First-principles data

compound, case, theory, remark, "bulk-to-free-surface segregation energy of a substitutional solute, bulk NiSi₂ to NiSi₂ fracture surface (negative ⇒ segregation favoured) [eV]"
substitutional Cl at a Si site of the coincidence interface joining Si-terminated NiSi₂(111) to O-terminated alpha-quartz SiO₂(0001), "one solute atom per 0.88 nm², matched at 7:4 surface cells, rotated by 19.1°, SiO2 strained by 2.4% and 2.4%", DFT-r2SCAN, "not checked against measurements; an idealized interface, with no sites tried inside the SiO2; the partner has distorted; the conductor would break within itself first; the bare oxygen-rich face may have a lower form", -4.99